{"formula": "LaRh2P2", "sg": "P3221", "case": "neutral P interstitial, 30-atom cell", "xc": "PBEsol", "N(E) within ~0.4 eV of EF [states/eV per atom]": 0.488}
{"formula": "Nb7Rh", "sg": "R-3m, #166", "case": "neutral Rh on the Nb site (Rh_Nb) (site 1 of 3), 32-atom cell", "xc": "LDA", "N(E) within ~0.4 eV of EF [states/eV per atom]": 0.905}